Simulation summary

When a Zn atom (bonded to 4 O; 3.29 Å from the defect) at interstitial H (charge -1; as H on metal; nearest metals Ga at 1.6 Å, Zn at 3.1 Å, Zn at 3.2 Å, Ga at 3.2 Å and Zn at 3.3 Å) in low-density a-InGaZnO4 (ρ = 5.24 g/cm³) is calculated with r²SCAN (remark: not checked against measurements; a learned potential made the glass; usually not the lowest form at this charge; without the cell's charged background, about 0.2 eV higher per unit of positive charge; with the core hole its sign may differ), the Zn 1s BE shift (initial state only) vs. mean Zn BE of the defect-free film is -0.43 eV and the initial-state ΔBE(Zn 1s) vs. the same atom without the defect is -0.13 eV.